1. SnCeBr₆ (C2/m): r2SCAN+rVV10 shifted to the HSE06 gap calculated onset above band gap 0.41 eV, onset of direct absorption at 10 per μm 1.77 eV, direct absorption at 589 nm 32 per μm, efficiency of an ideal solar cell 0.5 μm thick by direct absorption 20.2 %
2. HfSc₃Ag₃Te₈ (R3̄m): r2SCAN+rVV10 calculated least direct gap 0.55 eV, calculated band gap with spin-orbit coupling 0.06 eV